TaFeP in Pnma by r²SCAN => volume 12.4 Å³/atom
CN2S2Cl2 in Cmcm by r²SCAN+D4 => volume 19.7 Å³/atom
EuGa2O4 (europium gallium oxide) in C2221 by r²SCAN+rVV10 => volume 14.5 Å³/atom
Fe2NiAl in P42/mmc by r²SCAN => volume 11.7 Å³/atom
Na2MoF6 (sodium molybdenum fluoride) in P42/mnm by r²SCAN+U => volume 14.1 Å³/atom
Ba3Sn2O5(OH)4 in C2/m by r²SCAN+rVV10 => volume 11.7 Å³/atom
ZnFeO3 in P-1 by r²SCAN => volume 10.0 Å³/atom
RaAg4Sn2Sb2 (radium silver tin antimonide) in I4/mmm by r²SCAN+rVV10 => volume 25.3 Å³/atom